Hf₃Al (space group Pm-3n), at the lattice parameters of Nb₃Al by PET-OMat-S (machine-learned potential) => B0 187 GPa
V₂PdAu (space group P4/mmm) by PET-OMat-S (machine-learned potential) => B0 172 GPa
Pd₉Ni₂Au (space group P4/mmm) by PET-OMat-S (machine-learned potential) => B0 158 GPa
Mg₂HgS₂Te (space group I-4m2) by PET-OMat-S (machine-learned potential) => B0 46 GPa
LiVPtZn (space group F-43m) by DFT (r2SCAN) => B0 156 GPa
ZnZrPd₂ (space group P6₃/mmc), at the lattice parameters of MgZrPd₂ by PET-OMAD-S (machine-learned potential) => B0 115 GPa
KInBiH (space group P3m1) by DFT (LDA) => B0 23 GPa
Pt₅Ni₄Cu (space group P4/mmm) by PET-OMat-S (machine-learned potential) => B0 206 GPa
TaW₇ (space group Immm) by EAM (force field) => B0 293 GPa
ordered Ta₀.₅Nb₂.₅W₂Co (space group I4mm) by PET-OMat-S (machine-learned potential) => B0 214 GPa
CrFe₃ (space group Pm-3m) by DFT (PBEsol) (remark: doubtful) => B0 228 GPa
KHBr2 (space group I4/mcm) by DFT (PBEsol) => B0 13 GPa
Hg₈Ge (space group I4/mmm), at the lattice parameters of Au₈Ge by DFT (r2SCAN) => B0 205 GPa
Mg₂Ti₄CN (space group P-3m1) by PET-OMAD-S (machine-learned potential) => B0 94 GPa
FeIr₄Mg₃ (space group P4/mmm) by DFT (r2SCAN) => B0 177 GPa
NaBaSnNbO₆ (space group F-43m) by MACE-MPA-0 (machine-learned potential) => B0 146 GPa